Calculated properties

crystal & symmetry & case & theory & remark & result & experiment \\
\hline
Se3Cl2 & #14 & - & optB88-vdW & doubtful: it includes the strain energy of another functional's geometry & formation energy -0.22 eV/atom & - \\
ordered InSe0.5S0.5 & - & isolated sheet & GGA-PBEsol & doubtful & electron affinity 4.54 eV & - \\
SrPbTi2O6 & #99 & - & GGA-PBE & - & volume 12.9 Å³/atom & - \\
anti-CdCl2-type Cs2O & #166 & -1.2% biaxial strain parallel to (0001) & MS2 & - & electron effective mass 0.41 m_e & - \\
ScZnInO4 & R3m & - & MACE-MPA-0+D3(BJ) (machine-learned potential) & - & formation energy -2.38 eV/atom & - \\
CdIn2SnO6 & P-6m2 & - & MACE-MPA-0 (machine-learned potential) & - & lowest optical phonon at the zone centre (negative if imaginary) -150.9 cm⁻¹ & - \\
wurtzite ZnSe & #186 & - & SCAN & - & theoretical band gap 1.87 eV & band gap 2.8 eV (wurtzite, 0 K, direct) \\
ordered W0.5Mo0.5O3 & #103 & (001) biaxial strain, ε∥ = -2.25%, ε⊥ = 0 & LDA & doubtful & hole mass (harmonic mean over directions) 0.965 m_e & - \\